[r2SCAN] Ag5CuSe4 [Immm, #71]: position of the reflectivity dip = 680 nm, R_min at the reflectivity dip = 20 %
[r2SCAN] Y2Cu4InGa3 [P-4m2, #115]: position of the reflectivity dip = 400 nm, R_min at the reflectivity dip = 39 %
[r2SCAN] Ru2PdGa4 [I4/mmm, #139]: position of the reflectivity dip = 440 nm, R_min at the reflectivity dip = 37 %
[r2SCAN] R-phase TiNi [P-3, #147]: position of the reflectivity dip = 560 nm, R_min at the reflectivity dip = 43 %
[r2SCAN] Sc5HfRu6 [Immm, #71]: position of the reflectivity dip = 680 nm, R_min at the reflectivity dip = 29 %
[r2SCAN] Sc4Rh3Ag [P4/mmm, #123]: position of the reflectivity dip = 450 nm, R_min at the reflectivity dip = 30 %
[r2SCAN] Sr3Pd6As4P2 [Immm]: position of the reflectivity dip = 510 nm, R_min at the reflectivity dip = 37 %
[r2SCAN] Ca2Au3Sn [Pmm2, #25]: position of the reflectivity dip = 530 nm, R_min at the reflectivity dip = 47 %
[r2SCAN+rVV10] La2NiSb4 [P-4m2]: position of the reflectivity dip = 460 nm, R_min at the reflectivity dip = 36 %
[r2SCAN] Sc6Ge2Te3Se [C2/m, #12]: position of the reflectivity dip = 490 nm, R_min at the reflectivity dip = 34 %
[r2SCAN] Mg3Zr2In3 [Pmmm]: position of the reflectivity dip = 400 nm, R_min at the reflectivity dip = 43 %
[r2SCAN] CaTi2N3 [Immm, #71]: position of the reflectivity dip = 530 nm, R_min at the reflectivity dip = 25 %
[r2SCAN] Y2MgZn3 [P-3m1, #164]: position of the reflectivity dip = 690 nm, R_min at the reflectivity dip = 51 %
[r2SCAN] Au2Ga2Bi [I4/mmm, #139]: position of the reflectivity dip = 460 nm, R_min at the reflectivity dip = 70 %
[r2SCAN] ZnGa5Al4 [C2/m, #12]: position of the reflectivity dip = 700 nm, R_min at the reflectivity dip = 80 %
[r2SCAN] Ir2ZnB [Cmcm, #63]: position of the reflectivity dip = 700 nm, R_min at the reflectivity dip = 44 %
[r2SCAN] Mg4In3Ga2 [C2/m, #12]: position of the reflectivity dip = 670 nm, R_min at the reflectivity dip = 72 %
[r2SCAN] Pt5AlSb [P4/mmm, #123]: position of the reflectivity dip = 610 nm, R_min at the reflectivity dip = 65 %
[r2SCAN] DyAgGe [P-62m, #189]: position of the reflectivity dip = 570 nm, R_min at the reflectivity dip = 46 %
[r2SCAN+rVV10] Hf2SbSe6 [C2/m, #12]: position of the reflectivity dip = 520 nm, R_min at the reflectivity dip = 28 %
[r2SCAN+rVV10] Cs2CaInSb2 [Ibam, #72]: position of the reflectivity dip = 520 nm, R_min at the reflectivity dip = 29 %
[r2SCAN+rVV10] Ba4PI3 [Cmmm, #65]: position of the reflectivity dip = 660 nm, R_min at the reflectivity dip = 3 %
[r2SCAN] CaIrAs [P213, #198]: position of the reflectivity dip = 670 nm, R_min at the reflectivity dip = 43 %
[r2SCAN] Sc4Rh12P [Im-3m, #229]: position of the reflectivity dip = 520 nm, R_min at the reflectivity dip = 51 %
[r2SCAN] SrAu4Si2 [Cmmm, #65]: position of the reflectivity dip = 660 nm, R_min at the reflectivity dip = 48 %
[r2SCAN] Sr3Al2Sn3 [Cmcm, #63]: position of the reflectivity dip = 720 nm, R_min at the reflectivity dip = 44 %
[r2SCAN+rVV10] ZrSnSe2 [R-3m]: position of the reflectivity dip = 700 nm, R_min at the reflectivity dip = 41 %
[r2SCAN] ScRuRhAl [F-43m, #216]: position of the reflectivity dip = 490 nm, R_min at the reflectivity dip = 32 %
[r2SCAN] CaSc4O6 [Cmcm, #63]: position of the reflectivity dip = 460 nm, R_min at the reflectivity dip = 2 %
[r2SCAN] Sr2Pd2Pt2P3 [I-4m2, #119]: position of the reflectivity dip = 480 nm, R_min at the reflectivity dip = 38 %
[r2SCAN] PdAgGa4 [Fddd, #70]: position of the reflectivity dip = 720 nm, R_min at the reflectivity dip = 63 %
[r2SCAN] BaRhZn3 [Pm-3m, #221]: position of the reflectivity dip = 450 nm, R_min at the reflectivity dip = 35 %